Formula, Symmetry, System, Theory, Remark, Result
OH-terminated α-cristobalite SiO₂(101) bearing 4.9 single Si–OH groups per square nanometer, -, "N atom (in C8H19MoN2O; bonded to C and Mo; accepting an H bond from O) of the adsorbed product of the step O-Mo(NtBu)2(NMe2)* + H2O → O-Mo(NtBu)2(OH)* + HNMe2 (earlier: Mo(NtBu)2(NMe2)2 binds at O-H and loses NMe2 as HNMe2), θ = 0.61 nm⁻²", r2SCAN on r2SCAN+rVV10 geometries, the product may have lower forms, "Bader charge on N in the ground state -1.12 e; Bader charge on core-ionised N, counting the hole's positive charge -1.05 e; gain in QTAIM electron population of the adsorbate due to the core hole (exaggerates the charge transfer) 0.19"
β-Si₃N₄ (0001) with surface densities of 6.0 nm⁻² for NH₂ and 6.0 nm⁻² for NH, -, "surface N atom (bonded to 2 H and Si, and to Al of the adsorbate; donating an H bond to N; 0.1 Å above the adsorbate-free surface's top heavy atom) beside intact adsorbed Al(NMe2)3, θ = 0.67 nm⁻²", r2SCAN on r2SCAN+rVV10 geometries, -, "Bader charge on N in the ground state -1.72 e; Bader charge on core-ionised N, counting the hole's positive charge -1.50 e"
alpha-alumina, R3̄c, "vacancy-nitrogen pair (V(O)–N(O)), charge -1, atom: N with 4 Al at 1.82 to 1.88 Å, part of the defect", r2SCAN, -, ground-state Bader charge of N -2.37 e
"p(2×1)-O/Mo(110) (0.5 ML, threefold hollow)", -, "N atom (bonded to 2 H, and to 2 Mo of the surface) of intact adsorbed NH2, θ = 0.89 nm⁻²", r2SCAN on r2SCAN+rVV10 geometries, -, "Bader charge on N in the ground state -1.35 e; Bader charge on core-ionised N, counting the hole's positive charge -1.30 e; gain in QTAIM electron population of the adsorbate due to the core hole (exaggerates the charge transfer) 0.52"